First-principles data

DFT-PBEsol run on TaZr2C2N in P-3m1, No. 164 finished: incompressibility = 280 GPa